Calculated properties

RaCrS2 (space group No. 129), (001) slab, 9.1 Å film by r2SCAN meta-GGA → electronic DOS in a window of about ±0.2 eV centered on the Fermi energy 0.148 states/eV per atom, spin polarisation in the vicinity of the Fermi level 100 %, largest local spin magnetic moment μ_spin 3.489 μB
YVN2 (space group No. 194), (11-20) slab, 4.6 Å film by DFT (PBEsol) → surface energy γ 2.18 J/m^2
FeCoNi3 (space group No. 107) by DFT-LDA → electronic DOS in a window of about ±0.2 eV centered on the Fermi energy 1.271 states/eV per atom, spin polarisation in the vicinity of the Fermi level -64.98 %, largest local spin magnetic moment μ_spin 2.427 μB
SrAl2TiO6 (space group No. 15) by AM05 → m_e* 4.29 mₑ